First-principles data

A (001) slab of cubic BaSi2 (11.7 Å film) was studied in r²SCAN, where its mean NN distance equals 2.683 Å, its geometric slab thickness excluding atomic radii equals 10.38 Å and its minimum interatomic distance equals 2.305 Å.
Neutral antisite Cu on the S sublattice in a sheet of CrCu2S4 (28-atom cell) was studied in r²SCAN (remark: doubtful), where its E_vac − EF equals 5.18 eV.